{"compound": "tetragonal Sr4BiTe2Br", "space_group": "#139", "method": "optB88-vdW", "mean atomic volume [Å^3/atom]": 37.0}